GGA-PBEsol run on Y2Au3Si (space group Pmm2), +1.5% biaxial strain in the (100) plane, other dimensions held (remark: doubtful) finished: energy difference ΔE with respect to the unstrained lattice = 9.267 meV atom⁻¹
rigid-ion Morse (force field) run on orthorhombic calcium zirconate, +0.8% uniaxial strain along [010] finished: energy difference ΔE with respect to the unstrained lattice = 0.803 meV atom⁻¹, σ (uniaxial, tension positive) = 2.469 GPa